At the ωB97M-V/SMD//B3LYP-D4 with 12 explicit outer waters level, the aqueous equilibrium [Cu(H2O)6]²⁺ + C3H3N2⁻ ⇌ [Cu(C3H4N2)(OH)(H2O)3]⁺ + 2 H2O (ligand, in any protonation state: pyrazole) (remark: this method missed its lab check; the method's mean absolute error on like measurements is 1.8 log units) shows a binding constant expressed as log10 K at 25 °C of 12.8 and a standard molar Gibbs energy of reaction at 25 °C of -73.1 kJ/mol.